Simulation summary

formula & symmetry & method & dE_g/dP [meV/GPa] & calculated slope of E$_{g}$ versus the natural logarithm of volume [eV] & calculated a$_{V}$ (lowest direct gap) [eV] & bulk modulus −V(∂P/∂V) [GPa] & experiment \\
\hline
monoclinic Al1 Li1 O6 Si2 & C2/c & r²SCAN & 52.8 & -7.70 & -8.17 & 146 & bulk modulus = 144 GPa (spodumene HT-C2/c) \\